When an In atom (with a share of the trapped electrons; neighbours O at 2.17, 2.21, 2.25 and 2.27 Å; nearest metal Ga at 2.74 Å; 1.7 Å from the defect) at an O vacancy (charge 0; the missing O was bonded to 1 In, 1 Ga and 2 Zn; nearest metals In at 1.7 Å, Ga at 1.7 Å, Zn at 2.4 Å, Zn at 2.8 Å and In at 3.6 Å) in glassy InGaZnO4 is calculated with r2SCAN (remark: such values missed their lab check, which had only other elements; a learned potential made the glass), the ¹¹⁵In NQCC (C_Q) is 146 MHz and the asymmetry parameter of the nuclear quadrupole interaction is 0.59.